| Crystal | Symmetry | System | Method | Surface energy per unit area [J m⁻²] |
|---|---|---|---|---|
| Fe₄ZrSi₂ | #136 | (001) surface plane, film 9.2 angstroms in thickness | r²SCAN+rVV10 | 2.56 |